DFT results

monoclinic HfO2, defect pair of an aluminum atom occupying a hafnium lattice site and a tantalum atom occupying a hafnium lattice site, charge +1, spin 1/2, about C1 symmetry, nucleus: Hf with 7 O at 2.03 to 2.28 Å, 2.28 Å from the atom with the most spin by DD-PBE0 on HSE06 geometries (remark: a lower, rearranged state exists) -> net spin on the atom (in its Voronoi cell) -0.011 electrons